Calculated properties

[r2SCAN+rVV10] CH7N7O4 (P-1, #2): elastic constant (C11) = 42.7 GPa, elastic constant (C12) = 5.8 GPa, elastic constant (C13) = 32.8 GPa, elastic constant (C22) = 22.6 GPa, elastic constant (C23) = 13.0 GPa, elastic constant (C33) = 40.0 GPa
[r2SCAN] Sr2PdPt3Ge4 (P-4m2, #115): interband ε2 (0.5 eV) = 52, interband ε2 (0.75 eV) = 50, interband ε2 (1 eV) = 48, interband ε2 (1.25 eV) = 27, interband ε2 (1.5 eV) = 23, interband ε2 (2 eV) = 12
[r2SCAN] Ca2Pt4Ga3Ge (P-4m2, #115): interband ε2 (3 eV) = 6.4, interband ε2 (5 eV) = 6.3
[r2SCAN+rVV10] C4H8AsOPS2 (P-1, #2): elastic constant (C44) = 11.1 GPa, elastic constant (C55) = 6.7 GPa, elastic constant (C66) = 9.7 GPa, elastic constant (C14) = 0.5 GPa, elastic constant (C15) = 1.0 GPa, elastic constant (C16) = -1.7 GPa
[r2SCAN] Sc3Cu2Ge4 (C2/m, #12): absorption of a small sphere in water (400 to 700 nm) = 12 μm²/μm³, absorption of a small sphere in water (700 to 1350 nm) = 4.9 μm²/μm³
[r2SCAN+rVV10] LaGaBr4 (C2/m, #12): theoretical least direct gap = 2.86 eV
[r2SCAN+U] RbMnF4 (P21/c, #14): mean electron mass = 8.60 m_e
[r2SCAN] Pt2Cu3Zn8 (C2/m, #12): resistivity times mean free path along worst axis = 15.3 ×10⁻¹⁶ Ω m²
[r2SCAN] Tl2Pd3PtS6 (P-3m1, #164): nearest neighbours (Pd–S) = 2.36 Å, nearest neighbours (Pt–S) = 2.40 Å, nearest neighbours (Tl–Pd) = 3.10 Å
[r2SCAN] Sr4Pd4O11 (P1): hydrostatic bulk modulus = 130 GPa
[r2SCAN + SOC] Li2TlInCl6 (R-3, #148): valence spin splitting = 0.00 meV, valence spin splitting coefficient α = 0.00 eV Å, conduction spin splitting = 0.00 meV, conduction spin splitting coefficient α = 0.00 eV Å
[r2SCAN+rVV10] AuSb (Cmcm, #63): absorption of a small sphere in water (400 to 700 nm) = 12 μm²/μm³, absorption of a small sphere in water (700 to 1350 nm) = 3.9 μm²/μm³